Calculated properties

Ga6Fe6Mn in Immm by DFT-PBEsol → net spin moment 1.13 μ_B/atom
RaCa3Ti4O12 in P4/mmm by r²SCANh → net spin moment 0.00 μ_B/atom
TbAl2Si2 in P-3m1 by vdW-DF-cx (remark: 4f moments left out) → net spin moment 0.00 μ_B/atom
Be3CdTe4 in P-43m by DFT-r2SCAN → net spin moment 0.00 μ_B/atom
Ga3K in I-4m2 by r²SCAN+rVV10 → net spin moment 0.00 μ_B/atom
α-lanthanum sesquisulfide by HSE06+D3 → net spin moment 0.00 μ_B/atom
Al2GaAs3 in Cc by DFT-r2SCAN → net spin moment 0.00 μ_B/atom
CuTbSb2 in P4/nmm by DFT-r2SCAN (remark: 4f moments left out) → net spin moment 0.00 μ_B/atom
Tl8Cd in I4/mmm by DFT-r2SCAN → net spin moment 0.00 μ_B/atom
MgSb4Te7 in P-3m1 by HSE06+D3 → net spin moment 0.00 μ_B/atom
LiSc4GeTe4 in I4/m by r²SCAN+rVV10 → net spin moment 0.00 μ_B/atom
GaSc2Ge in Amm2 by DFT-r2SCAN → net spin moment 0.00 μ_B/atom
Al3Ba2Si in Pmm2 by DFT-r2SCAN → net spin moment 0.00 μ_B/atom
Cu2Te2Se in P-1 by DFT-r2SCAN → net spin moment 0.00 μ_B/atom
In4As3Se in I-42m by r²SCAN+rVV10 → net spin moment 0.00 μ_B/atom
Al2GeTe in I-42d by HSEsol → net spin moment 0.00 μ_B/atom
chalcopyrite lithium gallium telluride in I-42d by r²SCAN+rVV10 → net spin moment 0.00 μ_B/atom
magnesium boron nitride (Mg3BN3) in P6_3cm by DFT-r2SCAN → net spin moment 0.00 μ_B/atom
InSCl in P2_1/c by r²SCAN+rVV10 → net spin moment 0.00 μ_B/atom
manganese(IV) selenite (Mn(SeO3)2) in P2_1/c by r²SCAN+U → net spin moment 0.33 μ_B/atom
AgMg2Sc2 in I4/mmm by DFT-r2SCAN → net spin moment 0.00 μ_B/atom
Zr4CuP in P4/mcc by DFT-PBEsol → net spin moment 0.00 μ_B/atom
Bi2PdCs2 in Cmcm by DFT-HSE06 → net spin moment 0.00 μ_B/atom
AuCuTe2Se2 in P2/c by r²SCAN+rVV10 → net spin moment 0.00 μ_B/atom